Ba2HfTe4 (#55), (201)-oriented surface by r2SCAN+rVV10 -> γ_surf 0.4 J/m^2
sodium molybdate (Na2MoO4) (#227), (100)-oriented surface, another cut by r2SCAN (remark: may be polar) -> γ_surf 1.4 J/m^2
TaW2CoB3 (Cmcm), (001) surface by r2SCAN -> γ_surf 3.6 J/m^2
AgNaSnTe2 (#62), (001)-oriented surface by r2SCAN+rVV10 -> γ_surf 0.3 J/m^2
B2Ca2EuO6 (#15), (20-1)-oriented surface by r2SCAN -> γ_surf 0.7 J/m^2
Ir2MgNb2Zn3 (#122), (213)-oriented surface by r2SCAN (remark: may be polar) -> γ_surf 2.0 J/m^2
1:2 ordered perovskite barium zinc tantalate, (10-12)-oriented surface by r2SCAN -> γ_surf 1.0 J/m^2
CeO4Th (#166), (10-14)-oriented surface by r2SCAN -> γ_surf 0.9 J/m^2
cobalt digermanide (CoGe2) (#140), (312)-oriented surface by r2SCAN -> γ_surf 1.1 J/m^2
Tl2CuVTe4 (Fddd), (010) surface by r2SCAN+rVV10 -> γ_surf 0.2 J/m^2
Magnéli phase O15V8, (-111)-oriented surface by r2SCAN -> γ_surf 1.0 J/m^2
Cu2HfI6 (#2), (111)-oriented surface by r2SCAN+rVV10 -> γ_surf 0.1 J/m^2
LiMgNaSiTe4 (#82), (001)-oriented surface by r2SCAN+rVV10 -> γ_surf 0.5 J/m^2
AgHg2BS4 (Pmn21), (110) surface by r2SCAN -> γ_surf 0.2 J/m^2
Er2RhSi3 (#69), (001)-oriented surface by r2SCAN+rVV10 -> γ_surf 2.0 J/m^2
GaInO2 (#166), (0001)-oriented surface by r2SCAN -> γ_surf 0.5 J/m^2